hydroxylated (0001) surface of wurtzite ZnO with 5.6 bridging OH groups per nm², surface Zn atom (bonded to 4 O; 1.2 Å below the adsorbate-free surface's top heavy atom; one of 4 alike) beside reacted SiH2Cl2 (split into ClH2Si (on O) and Cl (on Zn)), surface coverage 0.92 nm⁻² by r2SCAN ΔSCF on r2SCAN+rVV10 geometries (remark: its lab check passed, but had no case like this; the slab has an unscreened polarization field; the slab's own field lowers the top's lines by roughly 0.2 eV against the substrate's; its calibration, in a metal, may not carry over; other products may be lower) -> binding energy Eb of the zinc 2p3/2 level with respect to the vacuum level of the surface without adsorbates (calibrated to one measured line) 1024.38 eV